{"formula": "Ba6RhAu2S", "sg": "R3, no. 146", "xc": "r²SCAN", "formation enthalpy [eV/atom]": -0.81}
{"formula": "NaPb2CeTe4", "sg": "P2/m", "xc": "r²SCAN+rVV10", "formation enthalpy [eV/atom]": -1.00}
{"formula": "K2PaUSe4", "sg": "P2/m, no. 10", "xc": "r²SCAN+rVV10", "formation enthalpy [eV/atom]": -1.59}
{"formula": "BaCu2P2", "sg": "I4/mmm, no. 139", "xc": "r²SCAN", "formation enthalpy [eV/atom]": -0.64}
{"formula": "Au(O2)F", "sg": "C2221, no. 20", "xc": "r²SCAN+rVV10", "formation enthalpy [eV/atom]": -0.36}
{"formula": "Cr4SnSe8", "sg": "R-3m", "xc": "r²SCAN", "formation enthalpy [eV/atom]": -0.68}
{"formula": "CaPbHgO4", "sg": "P2/m", "xc": "r²SCAN", "formation enthalpy [eV/atom]": -1.48}
{"formula": "BaInSn3", "sg": "Cmcm, no. 63", "xc": "r²SCAN", "formation enthalpy [eV/atom]": -0.40}
{"formula": "TiNbMn2", "sg": "Fm-3m", "xc": "r²SCAN", "formation enthalpy [eV/atom]": -0.07}
{"formula": "ScRhBi2", "sg": "P4/nmm, no. 129", "xc": "r²SCAN", "formation enthalpy [eV/atom]": -0.46}
{"formula": "copper niobate", "sg": "C2, no. 5", "xc": "r²SCAN+U", "formation enthalpy [eV/atom]": -2.48}
{"formula": "SnP2H8Br6", "sg": "Fm-3m", "xc": "r²SCAN+rVV10", "formation enthalpy [eV/atom]": -0.40}
{"formula": "Ba2CePuO6", "sg": "P21/c", "xc": "r²SCAN+U", "formation enthalpy [eV/atom]": -3.43}
{"formula": "MgMn2Fe2(PO4)4", "sg": "Pm, no. 6", "xc": "r²SCAN+U", "formation enthalpy [eV/atom]": -2.34}
{"formula": "NbSeS", "sg": "P-3m1", "xc": "r²SCAN+rVV10", "formation enthalpy [eV/atom]": -1.12}
{"formula": "Tl2Y2UTe6", "sg": "C2/m", "xc": "r²SCAN+rVV10", "formation enthalpy [eV/atom]": -1.15}